Simulation summary

With DFT (r2SCAN), we obtain for ordered CaSiAs0.5P1.5 (C2, no. 5) a crystallographic density Dx of 2.84 g/cm3, an energy relative to competing phases of 43 meV/atom and a cohesive energy of 4.09 eV/atom.
Calculations on tetragonal calcium tungstate with hybrid DFT (HSE06) yield a theoretical Eg (direct) of 5.71 eV.
With r²SCANh, we obtain for actinium nitride (P6_3mc, no. 186) a volume of 25 A^3/atom.
With DFT (r2SCAN), we obtain for HgAsP(101) surface (I2_12_12_1, no. 24) an E_vac − EF of 5.2 eV.
Calculations on SnAl2O4 (Ama2, no. 40) with DFT (r2SCAN) yield a bulk modulus K of 65 GPa.
With DFT (r2SCAN), we obtain for Os3Cr (P6_3/mmc, no. 194) a highest magnetic moment on any atom of 1.37 Bohr magnetons, a μ_0M_s of 0.00 T, an absolute value of the spin polarization at EF of 0.00 % and a magnetic energy difference ΔE = E_other − EFM (lowest-energy other order) of -24 meV per magnetic atom.
Calculations on Ga2Ti6C (Fm-3m, no. 225) with DFT (r2SCAN) yield a magnetic moment per atom of 0.3 μB per atom.
Calculations on SnPtZr (F-43m, no. 216) with AMSET (on r²SCAN's bands) yield an electron drift mobility in the PV cell of 72.3 cm²/Vs and a hole mobility in the cell of 85.3 cm²/Vs.